DFT results

[GFN1-xTB (tight binding)] MoWNb2S8 (No. 156), +3% biaxial strain in the (0001) plane, other dimensions held (remark: doubtful: it relaxed to a cell whose proportions differ from the given one's by over 8%): density of states within about 0.4 eV of the Fermi level = 0.490 states/eV per atom, energy relative to the unstrained cell = 16.79 meV/atom, mean in-plane stress, positive in tension = 4.878 GPa
[GGA-PBE] RhIr3Mn4Si4 (No. 6), -1.6% uniaxial strain along [010]: density of states within about 0.4 eV of the Fermi level = 0.519 states/eV per atom, spin polarisation near the Fermi level = -16.10 %, largest spin moment on one atom = 3.384 μB, energy relative to the unstrained cell = 1.924 meV/atom, uniaxial stress, positive in tension = -2.759 GPa
[GGA-PBE] PtGe2 (No. 58): density of states within about 0.4 eV of the Fermi level = 0.352 states/eV per atom
[WC] Zr2Fe3Ga (P63/mmc): density of states within about 0.4 eV of the Fermi level = 0.731 states/eV per atom, spin polarisation near the Fermi level = 0.44 %, largest spin moment on one atom = 1.572 μB
[r²SCAN] NbMoN2 (P-3m1), on the lattice of VMoN2: density of states within about 0.4 eV of the Fermi level = 0.359 states/eV per atom
[r²SCAN+rVV10] W4As3Te2Br3 (Pm): density of states within about 0.4 eV of the Fermi level = 0.462 states/eV per atom
[r²SCAN] Ni2MgP (No. 62): density of states within about 0.4 eV of the Fermi level = 0.363 states/eV per atom
[AM05] NbCrN2 (No. 227): density of states within about 0.4 eV of the Fermi level = 0.536 states/eV per atom, spin polarisation near the Fermi level = 17.32 %, largest spin moment on one atom = 2.179 μB
[SCAN] L10 MnPt (remark: doubtful: the run may have ended in a false, metastable or unconverged electronic or spin state): density of states within about 0.4 eV of the Fermi level = 0.353 states/eV per atom, largest spin moment on one atom = 3.995 μB [experimental value: ordered moment 4.3 μB (for Mn, atomically ordered)]
[GGA-PBE] CuO2 (No. 227): density of states within about 0.4 eV of the Fermi level = 0.774 states/eV per atom, spin polarisation near the Fermi level = 62.23 %, largest spin moment on one atom = 0.329 μB
[GGA-PBEsol] VWTi2O8 (Pmmm), on the lattice of HfWTi2O8 (remark: doubtful: the average over energy may be far from the value at the Fermi level itself, and can even change the other way): density of states within about 0.4 eV of the Fermi level = 0.526 states/eV per atom, spin polarisation near the Fermi level = 49.76 %
[r²SCAN] Sn3CuAu2 (No. 167): density of states within about 0.4 eV of the Fermi level = 0.327 states/eV per atom
[GGA-PBEsol] SnCu2Te3 (No. 9): density of states within about 0.4 eV of the Fermi level = 0.332 states/eV per atom
[LAK] Ga6Fe6Hf (No. 71), -1.5% biaxial strain in the (001) plane: density of states within about 0.4 eV of the Fermi level = 0.378 states/eV per atom, spin polarisation near the Fermi level = 5.34 %, largest spin moment on one atom = 2.493 μB
[BLYP] E-phase NiTiSi, -3% uniaxial strain along [010]: density of states within about 0.4 eV of the Fermi level = 0.537 states/eV per atom
[LDA] ZrTi3Si8 (Pmm2): density of states within about 0.4 eV of the Fermi level = 0.274 states/eV per atom